the gas-phase reaction B(NEt2)3 + H2O → B(NEt2)2(OH) + HNEt2 by transition-state theory on r²SCAN-D4//PBE0-D3(BJ) (remark: not checked against measurements; the barrier from the reactants' complex may be much higher) → log10 of the rate per molecule in s⁻¹ under 100 Pa of the co-reactant (200 °C) -7.9, log10 of the rate per molecule in s⁻¹ under 100 Pa of the co-reactant (300 °C) -6.0, log10 of the rate per molecule in s⁻¹ under 100 Pa of the co-reactant (400 °C) -4.6